DFT-r2SCAN run on CaSr2Ba3O6 (C2/m) finished: electrons per atom (filled shells, Ba 5p) = 5.9, band centre from the valence band top (filled shells, Ba 5p) = -10.75 eV, electrons per atom (filled shells, O 2p) = 5.4, band centre from the valence band top (filled shells, O 2p) = -0.74 eV
DFT-r2SCAN run on GaLa4C (Cmc21) finished: electrons per atom (filled shells, La 5d) = 2.1, band centre from the Fermi level (filled shells, La 5d) = -1.60 eV, electrons per atom (filled shells, La 4f) = 0.2, band centre from the Fermi level (filled shells, La 4f) = -1.38 eV, electrons per atom (filled shells, Ga 4s) = 1.2, band centre from the Fermi level (filled shells, Ga 4s) = -5.78 eV
r2SCAN+rVV10 run on PdAgRbCl6 (P312) finished: electrons per atom (filled shells, Rb 4p) = 6.0, band centre from the valence band top (filled shells, Rb 4p) = -9.56 eV, electrons per atom (filled shells, Ag 4d) = 9.9, band centre from the valence band top (filled shells, Ag 4d) = -1.60 eV, electrons per atom (filled shells, Pd 4d) = 8.2, band centre from the valence band top (filled shells, Pd 4d) = -4.32 eV
r2SCAN+rVV10 run on C10H15Cl2N3Zn (P-1) finished: electrons per atom (filled shells, C 2p) = 2.9, band centre from the valence band top (filled shells, C 2p) = -5.11 eV, electrons per atom (filled shells, Cl 3p) = 5.7, band centre from the valence band top (filled shells, Cl 3p) = -1.21 eV
r2SCAN+rVV10 run on PtY5Sb2 (Pnma) finished: electrons per atom (filled shells, Y 4d) = 2.1, band centre from the Fermi level (filled shells, Y 4d) = -2.17 eV, electrons per atom (filled shells, Pt 5d) = 8.8, band centre from the Fermi level (filled shells, Pt 5d) = -3.89 eV, electrons per atom (filled shells, Sb 5s) = 1.5, band centre from the Fermi level (filled shells, Sb 5s) = -9.95 eV
DFT-r2SCAN run on Cu2Pt7Ca3 (R-3m) finished: electrons per atom (filled shells, Pt 5d) = 9.2, band centre from the Fermi level (filled shells, Pt 5d) = -3.33 eV, electrons per atom (filled shells, Cu 3d) = 9.8, band centre from the Fermi level (filled shells, Cu 3d) = -2.67 eV
DFT-r2SCAN run on NbRhPt4 (Cmmm) finished: electrons per atom (filled shells, Nb 4d) = 4.0, band centre from the Fermi level (filled shells, Nb 4d) = -3.89 eV, electrons per atom (filled shells, Rh 4d) = 8.2, band centre from the Fermi level (filled shells, Rh 4d) = -3.10 eV, electrons per atom (filled shells, Pt 5d) = 8.9, band centre from the Fermi level (filled shells, Pt 5d) = -3.76 eV
DFT-r2SCAN run on MoRb2As2O9 (P-1) finished: electrons per atom (filled shells, As 4p) = 1.2, band centre from the valence band top (filled shells, As 4p) = -4.27 eV, electrons per atom (filled shells, O 2p) = 4.9, band centre from the valence band top (filled shells, O 2p) = -2.00 eV
DFT-r2SCAN run on Ga3RhMg2 (C2/c) finished: electrons per atom (filled shells, Rh 4d) = 8.6, band centre from the Fermi level (filled shells, Rh 4d) = -2.60 eV, electrons per atom (filled shells, Ga 4s) = 1.2, band centre from the Fermi level (filled shells, Ga 4s) = -6.43 eV, electrons per atom (filled shells, Ga 4p) = 2.4, band centre from the Fermi level (filled shells, Ga 4p) = -3.64 eV
DFT-r2SCAN run on ThCr2Si2-type PrNi2As2 (I4/mmm) finished: electrons per atom (filled shells, As 4p) = 3.7, band centre from the Fermi level (filled shells, As 4p) = -4.57 eV
DFT-r2SCAN run on LuMo6Se8 (R-3) finished: electrons per atom (filled shells, Lu 5d) = 1.8, electrons per atom (filled shells, Lu 4f) = 14, band centre from the Fermi level (filled shells, Lu 4f) = -6.22 eV, electrons per atom (filled shells, Mo 4d) = 5.2, band centre from the Fermi level (filled shells, Mo 4d) = -2.47 eV, electrons per atom (filled shells, Se 4p) = 4.4
DFT-r2SCAN run on barite-type barium beryllium fluoride finished: electrons per atom (filled shells, Ba 5p) = 5.9, band centre from the valence band top (filled shells, Ba 5p) = -8.10 eV, electrons per atom (filled shells, F 2p) = 5.7, band centre from the valence band top (filled shells, F 2p) = -1.27 eV